Simulation summary

| Formula | System | Method | Remark | Result |
|---|---|---|---|---|
| amorphous SiO2 with 4.1×10¹⁴ OH/cm² | reaction [C6H4N3]* + HfCp(NMe2)3 → NMe2* + [C6H4N3]Hf(C5H5)(NMe2)2 (HfCp(NMe2)3 = (cyclopentadienyl)tris(dimethylamido)hafnium) at a full inhibitor layer of benzotriazole (bound by benzotriazole + OH* → C6H4N3* + H2O; 2.1 per nm²), less one molecule per cell,, lateral cell area 1.45 nm², under 10 Pa of gas | transition-state theory on ωB97M-V//r²SCAN+rVV10 | not checked against measurements; an unconfirmed saddle; one patch of a glass that a learned potential made; the reference layer relaxed to a lower form; the slab has a lower form; with estimated vibrations | lg(k/s⁻¹) for the reaction starting from the adsorbed state, 250 °C 4.5 |
| amorphous Al2O3 with 7.2 OH per nm² | reaction O-H* + MoO2Cl2 → O-MoO2Cl* + HCl at a full inhibitor layer of butylphosphonic acid (bound by BuPO3H2 + OH* → PC4H10O3* + H2O; 5.4 per nm²), less one molecule per cell,, 1.11 nm² cell, gas at 10 Pa | transition-state theory on HSE06-D3(BJ)//r²SCAN+rVV10 | not checked against measurements; a higher saddle may lie on the way; one patch of a glass that a learned potential made; the reference layer relaxed to a lower form; the slab has a lower form; with estimated vibrations | lg(k/s⁻¹) for the reaction starting from the adsorbed state, 400 °C 6.5 |
| Ru(0001) (clean surface) | reaction [C4H9S]* + Hf(NO3)4 → NO3* + [C4H9S]Hf(NO3)3 at a full inhibitor layer of butanethiol (bound by BuSH → C4H9S* + ½ H2; 5.7 per nm²), less one molecule per cell,, lateral cell area 1.57 nm², under 10 Pa of gas | transition-state theory on rev-vdW-DF2//r²SCAN+rVV10 | not checked against measurements; from a constrained structure, not a true saddle; the adsorbed precursor is ionized, so this holds only at about one per cell; the top may be a constrained point on the way into the layer; with estimated vibrations | lg(k/s⁻¹) for the reaction starting from the adsorbed state, 250 °C 0.5 |
| amorphous HfO2 with 6.7×10¹⁴ OH/cm² | reaction AlMe3 → AlMe2* + Me* (AlMe3 = trimethylaluminium), lateral cell area 1.19 nm², under 10 Pa of gas | transition-state theory on HSE06-D3(BJ)//r²SCAN+rVV10 | r2SCAN+rVV10 missed its lab check on sticking probabilities; one patch of a glass that a learned potential made; with estimated vibrations | lg(k/s⁻¹) for the reaction starting from the adsorbed state, 250 °C 6.0 |
| amorphous Si3N4 with 4.3 NH2 and 4.3 NH per nm² | reaction [C2H2N3]* + MoCl5 → Cl* + [C2H2N3]MoCl4 at a full inhibitor layer of 1,2,4-triazole (bound by triazole + NH2* → C2H2N3* + NH3; 3.4 per nm²), less one molecule per cell,, 1.16 nm² cell, gas at 10 Pa | transition-state theory on rev-vdW-DF2//r²SCAN+rVV10 | not checked against measurements; its edge-sharing tetrahedra may be unusually reactive; one patch of a glass that a learned potential made; the slab has a lower form; with estimated vibrations | lg(k/s⁻¹) for the reaction starting from the adsorbed state, 400 °C -1.5 |
| W(110) (clean surface) | reaction HfCl4 → HfCl3* + Cl* at a full inhibitor layer of benzaldehyde (bound by benzaldehyde → C7H5O* + ½ H2; 2.0 per nm²), less one molecule per cell,, lateral cell area 1.48 nm², under 10 Pa of gas | transition-state theory on rev-vdW-DF2//r²SCAN+rVV10 | not checked against measurements; with estimated vibrations | lg(k/s⁻¹) for the reaction starting from the adsorbed state, 250 °C 11.8 |
| hydroxylated ZrO2(-111) in the monoclinic phase, with 4.5 bridging OH/nm² | reaction O-H* + MoCl5 → O-MoCl4* + HCl at a full inhibitor layer of butylphosphonic acid (bound by BuPO3H2 + OH* → PC4H10O3* + H2O; 4.5 per nm²), less one molecule per cell,, lateral cell area 1.33 nm², under 10 Pa of gas | transition-state theory on rev-vdW-DF2//r²SCAN+rVV10 | not checked against measurements; an unconfirmed saddle; the reference layer relaxed to a lower form; with estimated vibrations | lg(k/s⁻¹) for the reaction starting from the adsorbed state, 400 °C -0.2 |